Computed values

| crystal | theory | remark | reaction energy (each species adsorbed separately) [eV] |
|---|---|---|---|
| the reaction CH3CH2CH2CH3* → CH3CH2CH2CH2* + H* on Ru/Si-terminated CsCl-type RuSi(110) | rev-vdW-DF2 | not checked against measurements | 0.52 |